r2SCAN+U predicts that Cs2SrCo3F12 (space group C2/m, monoclinic) has a μ_0M_s of 0.12 T.
r2SCAN+U predicts that Ni3TiSb2(PO4)6 (space group R3, rhombohedral) has a μ_0M_s of 0.052 T.
r2SCAN+U gives NaInUCl6 (space group P-31c) a μ_0M_s of 0.080 T.
DFT (r2SCAN) gives Na2N2F (space group R-3m, rhombohedral) a μ_0M_s of 0.063 T and a spin polarization P at the Fermi energy of -47 %.
DFT (r2SCAN) predicts that Sc3RhSi3 (space group Pnma, orthorhombic) has a μ_0M_s of 0.024 T and a spin polarization P at the Fermi energy of 18 %.
r2SCAN+U predicts that BaNpO2(PO4)·H2O (space group P2_1/c, monoclinic) has a μ_0M_s of 0.074 T.
r2SCAN+U+rVV10 predicts that CrIrI6 (space group C2, monoclinic) has a μ_0M_s of 0.13 T.
DFT (r2SCAN) gives FeCr2S4 (iron chromium sulfide) (space group C2/m, monoclinic) a μ_0M_s of 0.20 T. In the lab, FeCr2S4 (spinel, Fd-3m) shows a saturation moment per atom of 0.214 μB.